Simulation summary

Calculations on ZrSnS4 (space group P-4m2) with TPSS yield a theoretical band gap of 1.0 eV.